First-principles data

bulk solid phase of ZnO (P63mc), etch reaction ZnO(s) + 2 HCl(g) + 2 THF(g) → ZnCl2(THF)2(g) + H2O(g) by RPBE//r2SCAN+rVV10 (remark: only r2SCAN+rVV10 has a lab check's verdict) => overall reaction energy per atom removed -1.38 eV
(0001) facet of LaF3, reaction La* + 3 F* + 2 HCl(g) → La vacancy + LaFCl2(g) + 2 HF(g) at a top La atom (originally bonded to 9 F), 1.33 nm² supercell by HSE06-D3(BJ)//r2SCAN+rVV10 (remark: r2SCAN+rVV10 missed its lab check on which materials etch) => overall reaction energy per atom removed 5.80 eV